First-principles data

* a-GaZnO (Ga:Zn = 1:1), O atom (neighbours Ga at 1.82 Å (which has 4 O), Zn at 1.89 Å (3 O), Ga at 1.89 Å (4 O); 2.89 Å from the defect) at an O vacancy (charge +2; the missing O was bonded to 2 Ga and 2 Zn; nearest metals Ga at 1.9 Å, Zn at 2.2 Å, Zn at 2.3 Å, Ga at 3.3 Å and Zn at 3.6 Å): DFT-r2SCAN (remark: such values missed their lab check; a learned potential made the glass; includes a lasting rearrangement of the glass) quadrupole coupling C_Q of ¹⁷O 6.01 MHz, field-gradient asymmetry η 0.75
* interstitial chlorine near the interface between Si4O5N2 and Si(001), depth 0.1 Å into Si measured from interface 2, 1 Si neighbours bonded at charge +1, 1 Si at charge -1, Fermi energy at the Si VBM, Cl2-molecule reference: HISS (remark: one site in one model; includes a wider rearrangement of the stack; the defect moves or rebonds away from this site; not converged with the cell's size; not checked against measurements) formation energy (charge -1) 1.34 eV
* amorphous multicomponent oxide with In, Ga and Zn cations in a mole ratio of 1:3:6, O atom (bonded to 1 Ga and 2 Zn at 1.83 to 1.96 Å), pristine structure from quench run 6: HSE06 on r²SCAN geometries (remark: such values missed their lab check; a learned potential made the glass) quadrupole coupling C_Q of ¹⁷O 3.52 MHz
* reaction Ir(CH2CHCHCH2)(Cp)* → Ir(CH2CHCCH2)(Cp)* + H* on Ir(211) precovered with 1.6 (Cp) per nm², cell cross-section 1.82 nm^2: optB88-vdW//rev-vdW-DF2 (remark: the same calculation in rev-vdW-DF2 missed its lab check on clean surfaces' barriers; the clean surface was searched harder than the layer; it binds differently on the clean surface) energy of the transition state less that on the clean surface, both relative to the gas 1.11 eV
* product complex of the gas-phase ligand exchange Ni(tmeda)Cl2 + Al(C2H5)3 → Ni(tmeda)(C2H5)Cl + Al(C2H5)2Cl, triplet; tmeda: tetramethylethylenediamine: ωB97X-D3(BJ) entropy at 298 K and 1 bar relative to the separated reactants -197.7 J/(mol K), Cl-Al distance (additional bond between the two reactants) 2.25 Å, Cl-Al Mayer bond order (additional bond between the two reactants) 0.70, total Hirshfeld charge on the first reactant's atoms 0.29 e, net spin population on the first reactant's atoms 1.76
* clean GaN(10-10) surface, ordered monolayer of the carboxylic acid C13H26O2 (R-COOH → RCOO* + H*, R = dodecyl, H* on a surface anion), packing density 3.04 molecules/nm², 1 per supercell: r²SCAN+rVV10 on rev-vdW-DF2 geometries (remark: this kind of calculation missed its lab check; such changes were mostly too negative) change in work function on coating (the step in the vacuum level, with no band bending) -1.25 eV
* α-cristobalite SiO2(101) with a single-silanol density of 4.9 nm⁻², reaction O-Zr(NMe2)3* + H2 → O-ZrH(NMe2)2* + HNMe2 (co-reactant's ligand exchange; following O-H* + Zr(NMe2)4 → O-Zr(NMe2)3* + HNMe2; the grafted Zr is bonded to one O and one OH of the surface), slab area 1.63 nm² per cell: RPBE//r²SCAN+rVV10 (remark: not checked against measurements; the starting surface has a lower form) adsorption energy before reaction (negative if bound) 0.04 eV, reaction energy (from the separated reactants to the separated products) 0.50 eV, reaction energy (from the separated reactants to the separated products, at the best site found) 0.33 eV, reaction energy (from the separated reactants to the adsorbed products, before desorption) 0.20 eV, desorption energy of the gaseous product 0.30 eV
* rutile (TiO2), W dopant on a Ti site (WTi), total magnetization (μB): 0 for q = +2, 1 for q = +1: DFT-HSE06 (remark: depends on the cell's size) mass-weighted displacement ΔQ between the charge states (+2/+1) 3.28 amu^½ Å, largest displacement of an atom between the charge states (+2/+1) 0.16 Å
* AlN, Li–vacancy defect pair (LiAl–VN), charge 0, spin 1/2, about Cs symmetry, nucleus: Al with 3 N at 1.84 to 1.85 Å, with the most spin, mean of 2 alike: DFT-HSE06 (remark: the isotropic part lacks core polarization) principal ²⁷Al hyperfine value (smallest in size) 72.9 MHz, principal ²⁷Al hyperfine value (middle in size) 73.4 MHz, principal ²⁷Al hyperfine value (largest in size) 120 MHz
* adsorbed O2 on a bare β-Si3N4 (10-10) surface, intact molecule, surface coverage 0.76 nm^-2: r²SCAN+rVV10 (remark: not checked against measurements; a bond of the surface opens) adsorption energy (negative if bound) -4.31 eV
* hydroxylated m-HfO2(-111) with 2.3 terminal and 2.3 bridging OH groups per nm², band of the torsion of OH bonded to Hf (mixed with the motion of the slab's own bonds; one mode per cell) at the reacting site before the step O-H* + SiCl4 → O-SiCl3* + HCl, supercell cross-section 1.3 nm²: r²SCAN+rVV10 (remark: such values missed their lab check in r2SCAN+rVV10; less sure, as it couples to atoms that were held) harmonic wavenumber 552 cm-1
* Si2N2O (Cmc21), P on Si's site next to P on Si's site, charge 0, atom: N with 1 P at 1.53 Å and 1 Si at 1.66 Å, 1.5 Å from the defect: PBEsol ΔSCF on r²SCAN geometries (remark: such values missed their lab check) core-level N 1s binding-energy shift (relative to the perfect crystal) -1.28 eV
* Sn_Ga + H near the interface of amorphous HfO2 on amorphous InGaZnO4, within non-crystalline InGaZnO4, 1.2 Å from interface no. 1: DFT-HSE06 (remark: one site in one model) net spin moment (charge state +2) 0.00 μB
* surface reaction Si2H6* → SiH3SiH2* + H* on the (110) face of CsCl-type RuSi with mixed Ru–Si termination and 6.2 preadsorbed CO per nm², cell cross-section 0.97 nm^2: r²SCAN+rVV10//rev-vdW-DF2 (remark: the same calculation in rev-vdW-DF2 missed its lab check on clean surfaces' barriers; the saddle has no imaginary mode on a rigid slab; it binds differently on the clean surface) energy of the transition state less that on the clean surface, both relative to the gas 1.91 eV
* a-SiO2 on a-InGaZnO4, O atom (bonded to 2 Zn at 1.98 to 2.00 Å and 2 In at 2.19 Å; 2.7 Å from the defect's centre; 6.4 Å into the amorphous InGaZnO4 from the interface) at interstitial O (charge -2; 4.4 Å into the amorphous InGaZnO4 from the interface) in a stack: PBEsol ΔSCF on HSE06 geometries (remark: atoms' shifts narrowly missed their lab check; one small model of the interface; atoms move off their sites) final-state (screening) part of the O 1s shift (relative to the same atom without the defect) 0.03 eV
* transition state for the gas-phase ligand-exchange reaction MoOF4 + BCl3 → MoOClF3 + BCl2F, step 1 of the 2-step path with 2S+1 = 1: ωB97X-D3(BJ) magnitude of the imaginary frequency 172 cm-1, total Hirshfeld charge on the first reactant's atoms 0.10 e